ordered AlP0.25Sb0.75 in P-4m2, +4.5% shear strain between [001] and [110] by GLLB-SC => calculated E_g^dir 1.408 eV
PbSi2 in Cm, on the lattice of SnSi2 by GGA-PBE => average nearest-neighbor distance 2.429 Å, avg. NN distance at the Pb site (4 neighbors) 2.738 Å
ordered In1.5Ga0.5S3 in R3 by PBE+D3(BJ) => direction-averaged hole mass m_h (harmonic mean) 0.681 m_0
ScRh6C2S2 in Pm, +2% biaxial strain in the (100) plane by TPSS => DOS near E_F (about ±0.4 eV) 0.556 states/eV per atom
P-AuBr by LDA => shear modulus (VRH average) 9.32 GPa, Hill-averaged Young's modulus 24.89 GPa, C11 41.35 GPa, C12 31.86 GPa, C13 16.48 GPa
cuprite (Cu2O), +2.4% biaxial strain in the (111) plane, other dimensions held by GGA-PBE => calculated band gap 0.36 eV [experiment: unstrained Cu2O (cuprite, Pn-3m): band gap = 2.0 eV]
antifluorite Rb2S in Fm-3m by PBE0 => calculated band gap 3.81 eV
Ge3Sc2Se3Te3 in C2/m, -0.8% uniaxial strain along [001] by PET-OMat-S (machine-learned potential) => average volume per atom 26.2 Å3/atom
In3GaSe3S in P3m1, +1% biaxial strain in the (0001) plane by HSE => calculated E_g^dir 0.961 eV
CsPt2Te3 in R-3m by GGA-PBEsol => direction-averaged hole mass m_h (harmonic mean) 0.608 m_0
PtPb3Se2Te2 in Pm by GFN1-xTB (tight binding) (remark: doubtful: it relaxed to a cell whose proportions differ from the given one's by over 8%) => softest optical mode frequency at q = 0 (negative if unstable) 22.12 cm⁻¹
ordered ZnS0.4Se0.6 in I-4m2, +0.5% biaxial strain in the (100) plane by GGA-PBE => electron effective mass m* 0.12 m_0